Simulation summary

Within r2SCAN+rVV10 shifted to the HSE06 gap, C14H16CuF6N8O6S2 (space group P-1) is found to have a refractive index at 589 nm (nearly perpendicular to the ab plane) of 1.58, a refractive index at 589 nm (at 16° from a) of 1.60 and a refractive index at 589 nm (at 42° from b) of 1.69.
Within DFT-r2SCAN, Cu2Ti3O8 (space group C2/m) is found to have a gap slope with pressure of -24.1 meV/GPa, a calculated gap slope with log volume of 3.13 eV, a calculated least direct gap slope with log volume of 2.56 eV, a log moment slope with log volume of 0.03 and a hydrostatic bulk modulus of 130 GPa.
Within DFT-r2SCAN, RbAgRe2O8 (space group C2/m) is found to have a field gradient Vzz (Re) of -6.93 ×10²¹ V/m², a field gradient's asymmetry (Re) of 0.34, a quadrupole coupling size (Re) of 325 MHz and a highest NQR line (Re) of 95.5 MHz.
Within r2SCAN+rVV10, Ba(OH)2·H2O (space group Pmc2_1) is found to have a nearest neighbours (O–H) of 0.97 Å and a nearest neighbours (Ba–O) of 2.75 Å.